Computed values

Compound & Case & Method & Remark & Result \\
\hline
freestanding (011)-oriented ZrO2 thin film 12 cation layers thick, cut from the ferroelectric orthorhombic Pca2_1 phase & P along c, adsorption of 1 OH⁻ on the P+ surface and 1 H⁺ on the P− surface per 38 Å² & r²SCAN+rVV10 & not checked against measurements & mean bond length of O bound to 2 cations (at the polarization's negative face) 2.07 Å; mean Bader charge of O bound to 2 cations (at the polarization's negative face) -1.31 e; mean bond length of O bound to 3 cations (at the polarization's negative face) 2.13 Å; mean Bader charge of O bound to 3 cations (at the polarization's negative face) -1.32 e; mean bond length of OH bound to 2 cations (at the polarization's negative face) 2.22 Å; mean Bader charge of OH bound to 2 cations (at the polarization's negative face) -0.72 e \\
vacuum-separated Hf0.5Zr0.5O2 (210) slab containing 8 cation planes and constructed from the antipolar orthorhombic structure (space group Pbca) & 10.0 x 5.2 x 5.1 Å reference cell for hkl, interleaved Hf and Zr planes, uncovered surfaces & r²SCAN+rVV10 & not checked against measurements & mean bond length of O bound to 2 cations (at the face with the lower vacuum level) 2.00 Å; mean Bader charge of O bound to 2 cations (at the face with the lower vacuum level) -1.25 e; mean bond length of O bound to 3 cations (at the face with the lower vacuum level) 2.11 Å; mean Bader charge of O bound to 3 cations (at the face with the lower vacuum level) -1.31 e \\
freestanding (011)-oriented HfO2 thin film 10 cation layers thick, cut from the ferroelectric orthorhombic Pca2_1 phase & polar axis ∥ c, adsorbate-free & r²SCAN+rVV10 & not checked against measurements; it may have no barrier to the lower form; only metastable & mean bond length of O bound to 2 cations (at the polarization's negative face) 2.00 Å; mean Bader charge of O bound to 2 cations (at the polarization's negative face) -1.25 e; mean bond length of O bound to 3 cations (at the polarization's negative face) 2.10 Å; mean Bader charge of O bound to 3 cations (at the polarization's negative face) -1.31 e \\
free-standing (110)-cut membrane of rutile-structured TiO2 (P42/mnm) comprising 4 cationic layers & zero adsorbate coverage & r²SCAN+rVV10 & not checked against measurements & mean bond length of O bound to 2 cations (at the surface) 1.81 Å; mean Bader charge of O bound to 2 cations (at the surface) -1.02 e; mean bond length of O bound to 3 cations (at the surface) 1.97 Å; mean Bader charge of O bound to 3 cations (at the surface) -1.21 e \\